Nb₂PdSe₂S₄ in #12, valence-band holes
functional: r2SCAN with spin–orbit coupling
remark: The undoped crystal's own electrons and holes change the coefficient by 10 μV/K or more up to 10²¹ per cm³ at 300 K, up to 10²¹ at 600 K and up to 10²¹ at 900 K, and the second set's often at heavier doping and lower temperature too. Those values, of which some even have their sign reversed, hang on the overlap, and on giving electrons and holes the same relaxation time. r2SCAN can close a real gap
600 K Seebeck coefficient when doped to 1e+18 carriers per cubic centimeter: -13 μV K⁻¹
600 K Seebeck coefficient when doped to 1e+19 carriers per cubic centimeter: -14 μV K⁻¹
600 K Seebeck coefficient when doped to 1e+20 carriers per cubic centimeter: -15 μV K⁻¹
600 K Seebeck coefficient when doped to 1e+21 carriers per cubic centimeter: -19 μV K⁻¹

Al6(BO3)5F3 in P63/m, holes
functional: r2SCAN with spin–orbit coupling
remark: The holes are so heavy that they may hop rather than move in bands, which the calculation assumes
600 K Seebeck coefficient when doped to 1e+18 carriers per cubic centimeter: 823 μV K⁻¹
600 K Seebeck coefficient when doped to 1e+19 carriers per cubic centimeter: 624 μV K⁻¹
600 K Seebeck coefficient when doped to 1e+20 carriers per cubic centimeter: 426 μV K⁻¹
600 K Seebeck coefficient when doped to 1e+21 carriers per cubic centimeter: 230 μV K⁻¹

CuCd₂GaSe₄ in #121, electrons as charge carriers
functional: r2SCAN with spin–orbit coupling
remark: The undoped crystal's own electrons and holes change the coefficient by 10 μV/K or more up to 10¹⁸ per cm³ at 900 K, and the second set's often at heavier doping and lower temperature too. Those values hang on the gap, and on giving electrons and holes the same relaxation time. r2SCAN usually makes a gap too narrow. HSE06 gives these bands a gap of 1.29 eV
600 K Seebeck coefficient when doped to 1e+18 carriers per cubic centimeter: -275 μV K⁻¹
600 K Seebeck coefficient when doped to 1e+19 carriers per cubic centimeter: -116 μV K⁻¹

La₂Te₂S in #36, electrons as charge carriers
functional: HSE06 with spin–orbit coupling
600 K Seebeck coefficient when doped to 1e+18 carriers per cubic centimeter: -508 μV K⁻¹
600 K Seebeck coefficient when doped to 1e+19 carriers per cubic centimeter: -312 μV K⁻¹
600 K Seebeck coefficient when doped to 1e+20 carriers per cubic centimeter: -137 μV K⁻¹
600 K Seebeck coefficient when doped to 1e+21 carriers per cubic centimeter: -28 μV K⁻¹

Ca(SCN)₂·2H₂O in #62, electrons as charge carriers
functional: r2SCAN with spin–orbit coupling
600 K Seebeck coefficient when doped to 1e+18 carriers per cubic centimeter: -755 μV K⁻¹
600 K Seebeck coefficient when doped to 1e+19 carriers per cubic centimeter: -557 μV K⁻¹
600 K Seebeck coefficient when doped to 1e+20 carriers per cubic centimeter: -360 μV K⁻¹
600 K Seebeck coefficient when doped to 1e+21 carriers per cubic centimeter: -173 μV K⁻¹

BiCuW₂O₈ in #2, electrons as charge carriers
functional: HSE06 with spin–orbit coupling
600 K Seebeck coefficient when doped to 1e+18 carriers per cubic centimeter: -673 μV K⁻¹
600 K Seebeck coefficient when doped to 1e+19 carriers per cubic centimeter: -475 μV K⁻¹
600 K Seebeck coefficient when doped to 1e+20 carriers per cubic centimeter: -281 μV K⁻¹
600 K Seebeck coefficient when doped to 1e+21 carriers per cubic centimeter: -106 μV K⁻¹

CaCuScSeS₂ in #63, valence-band holes
functional: HSE06 with spin–orbit coupling
600 K Seebeck coefficient when doped to 1e+18 carriers per cubic centimeter: 623 μV K⁻¹
600 K Seebeck coefficient when doped to 1e+19 carriers per cubic centimeter: 426 μV K⁻¹
600 K Seebeck coefficient when doped to 1e+20 carriers per cubic centimeter: 242 μV K⁻¹
600 K Seebeck coefficient when doped to 1e+21 carriers per cubic centimeter: 94 μV K⁻¹

SnNb₂O₆ in #146, valence-band holes
functional: r2SCAN with spin–orbit coupling
600 K Seebeck coefficient when doped to 1e+18 carriers per cubic centimeter: 756 μV K⁻¹
600 K Seebeck coefficient when doped to 1e+19 carriers per cubic centimeter: 557 μV K⁻¹
600 K Seebeck coefficient when doped to 1e+20 carriers per cubic centimeter: 358 μV K⁻¹
600 K Seebeck coefficient when doped to 1e+21 carriers per cubic centimeter: 146 μV K⁻¹